An O atom (bonded to 1 In, 2 Ga and 1 Zn; 2.79 Å from the defect) at an O vacancy holding one H (charge +1; as H on metal; the missing O was bonded to 2 In and 1 Ga; nearest metals In at 2.1 Å, In at 2.4 Å, Zn at 2.6 Å, Ga at 2.7 Å and Zn at 3.1 Å) in amorphous In-Ga-Zn oxide (In:Ga:Zn = 2:1:1) was studied in DFT-r2SCAN (remark: not checked against measurements; a learned potential made the glass; without the cell's charged background, about 0.2 eV higher per unit of positive charge; with the core hole its sign may differ), where its O 1s binding energy shift in the initial-state approximation, relative to the O mean in the pristine film equals 0.86 eV and its initial-state chemical shift of the O 1s XPS binding energy from the same atom's defect-free value equals 0.18 eV.

Within r2SCAN+rVV10, the etch step SF4(g) → 3 F (each on 1 Si) + SF (on 1 N), with the surface's Si-N parted (SF4 breaking its S-F bond) on clean β-Si3N4(0001) surface (simulation cell of 1.50 nm²) (remark: not checked against measurements; no saddle was found; the surface is metastable, as it has a lower form) is found to have an E_act (measured from the beginning of the reaction pathway) of 0.00 eV.

hydrolytic cleavage of the tin–oxygen bond of the SnO2 model compound Sn(OH)3-OSn(OH)3 by H2O in an aqueous medium (3 extra explicit H2O, pure water, hydrolysis reaction) was studied in r2SCAN-D4/SMD//B3LYP-D4 (remark: this method missed its lab check; the change with temperature is unreliable; the metal has fewer neighbors than in many solids, so may react far more easily than its film; the metal may hold too few waters; ωB97M-V's barriers on metals are below measured ones; forms with a further bridge, which can be much lower, were left out), where its log10 of the Eyring rate constant per bond (s⁻¹) in pure water at 80 °C equals 6.2 and its log10 of the Eyring rate constant per bond (s⁻¹) in pure water at 160 °C equals 7.3.

hexagonal Ru [P63/mmc, No. 194] (pure shear stress on the (10-10) plane in the [-12-10] direction) was studied in RPBE (remark: past the first instability in r2SCAN), where its true stress in shear at 14% strain equals 20.2 GPa, its true stress in shear at 15.8% strain equals 21.0 GPa, its true stress in shear at 17.5% strain equals 21.2 GPa, its true stress in shear at 19.2% strain equals 20.7 GPa and its true stress in shear at 21% strain equals 19.3 GPa.